DFT results

DFT (PBEsol) run on orthorhombic TiHfSr2O6 (space group Amm2), -1.5% strain applied along the [010] axis finished: mean electron mass = 2.11 electron masses
revPBE run on Hf4S7Se (space group P3m1) finished: mean electron mass = 0.52 electron masses
DFT-LDA run on orthorhombic Sn2S3Se (space group Imm2), uniaxially strained by +2.4% along [100], zero transverse strain finished: mean electron mass = 0.40 electron masses
rev-vdW-DF2 run on cubic perovskite STO, 5 GPa finished: mean electron mass = 0.54 electron masses [experiment: SrTiO3 (Pm-3m): electron mass 1.3 m_e (density-of-states, degenerate n-type, Schottky barrier tunnelling)]
DFT (PBE) run on Mo2SeS3, sheet, -0.8% uniaxial strain along a shortest lattice vector finished: mean electron mass = 0.55 electron masses
r2SCAN meta-GGA run on tetragonal Hf2ZrBa3O9 (space group P4/mmm) finished: mean electron mass = 0.54 electron masses
DFT (PBE) run on Mg3Cd3Zn2S8 (space group C2/m), at 1.5 GPa (remark: doubtful) finished: mean electron mass = 0.27 electron masses
r2SCAN meta-GGA run on Na2SiO3 (space group Cmc21) finished: mean electron mass = 0.48 electron masses
r2SCAN meta-GGA run on orthorhombic CsGeBr2I (space group Amm2) finished: mean electron mass = 0.14 electron masses
rev-vdW-DF2 run on W2Mo2Se7Te (space group Pm), +1.5% biaxial strain in the (100) plane finished: mean electron mass = 0.78 electron masses
DFT (PBEsol) run on monoclinic Ta2LuScO8 (space group P2), +3% strain applied along the [001] axis (remark: doubtful) finished: mean electron mass = 2.44 electron masses
GLLB-SC run on tetragonal TiPbSr2O6 (space group P4mm), +1% strain applied along the [100] axis finished: mean electron mass = 0.35 electron masses
DFT (PBEsol) run on tetragonal Sc2CuAgS4 (space group I-4) finished: mean electron mass = 0.88 electron masses
DFT (PBEsol) run on tetragonal PbCsBr2Cl (space group P4/mmm), +0.8% biaxial strain parallel to (100) finished: mean electron mass = 0.20 electron masses
DFT-LDA run on tetragonal Zn3S2Se (space group I-4m2) finished: mean electron mass = 0.14 electron masses
DFT (PBE) run on tetragonal Ti2SnBa3O9 (space group P4/mmm), +1.6% strain applied along the [001] axis finished: mean electron mass = 0.66 electron masses
DFT (PBE) run on SrPbHf2O6 (space group Fm-3m) finished: mean electron mass = 0.35 electron masses
DFT (PBE) run on trigonal Zn2CdS3 (space group P3m1), -1.6% biaxial strain parallel to (0001) finished: mean electron mass = 0.16 electron masses
DFT (PBE) run on trigonal NiLiO6Cl (space group P312) finished: mean electron mass = 2.68 electron masses
r2SCAN meta-GGA run on GeSi15 (space group Amm2) (remark: doubtful) finished: mean electron mass = 0.26 electron masses
DFT (PBEsol) run on tetragonal Ti2Sc3N3O4 (space group I-4m2) finished: mean electron mass = 0.65 electron masses
DFT-LDA run on cubic perovskite cesium germanium triiodide finished: mean electron mass = 0.10 electron masses
DFT (PBEsol) run on rhombohedral indium(III) oxide, under biaxial strain of -2.4% in the (0001) plane, other dimensions fixed finished: mean electron mass = 0.18 electron masses [experiment: unstrained In2O3 (Ia-3): electron mass 0.3 m_e (density-of-states)]
DFT (PBEsol) run on Ga5P2As2Sb (space group I-4m2), +2.4% biaxial strain in the (001) plane finished: mean electron mass = 0.03 electron masses
r2SCAN meta-GGA run on nitratine (sodium nitrate), -0.5% strain applied along the [11-20] axis finished: mean electron mass = 2.56 electron masses
revPBE run on orthorhombic Al2TlKF8 (space group Cmmm), under biaxial strain of +2% in the (001) plane, other dimensions fixed finished: mean electron mass = 0.80 electron masses
PBE+D3(BJ) run on triclinic TaYBr7Cl (space group P1), -2.4% biaxial strain parallel to (100) (remark: doubtful) finished: mean electron mass = 1.95 electron masses
DFT (PBEsol) run on trigonal AlIn2Sc3N6 (space group P3m1) finished: mean electron mass = 0.37 electron masses
DFT (PBE) run on trigonal Ga2InYO6 (space group P-3m1), +3% biaxial strain parallel to (0001) finished: mean electron mass = 0.30 electron masses
DFT-LDA run on trigonal AlGaIn6N8 (space group P3m1), -1.5% biaxial strain parallel to (0001) finished: mean electron mass = 0.07 electron masses
WC run on monoclinic Cs2PNO6 (space group Pm), +1% biaxial strain parallel to (100) finished: mean electron mass = 1.09 electron masses
r2SCAN+D3(BJ) run on rhombohedral Al2YLaO6 (space group R32), +2.4% strain applied along the [11-20] axis (remark: doubtful: the cells may differ in a second way, such as a distortion that only some of them made, so their differences needn't come from the stated change) finished: mean electron mass = 1.03 electron masses